## BaScSn (P4/nmm)
r²SCAN results
ΔEf: -0.69 eV/atom

## BaMgAu (P-6m2)
GGA-PBEsol results
ΔEf: -0.47 eV/atom

## BaAgSnSb (Cmcm)
LDA results
remark: doubtful: it includes the strain energy of another functional's geometry
ΔEf: -0.57 eV/atom

## HgMg₅Se₄Te₂ (P3m1)
r2SCAN+rVV10 results
ΔEf: -1.10 eV/atom

## HgAg₂SiOTe₃ (Cm)
GGA-PBEsol results
ΔEf: -0.30 eV/atom

## TiNbHf₂N₄ (Pmm2)
mBEEF results
remark: doubtful: it includes the strain energy of another functional's geometry
ΔEf: -1.62 eV/atom

## CsSrTlCl6 (P312)
PET-MAD-S 1.6+D3(BJ) (machine-learned potential) results
ΔEf: -1.92 eV/atom

## RbK₃Br₄ (Cmmm)
r²SCAN results
ΔEf: -2.08 eV/atom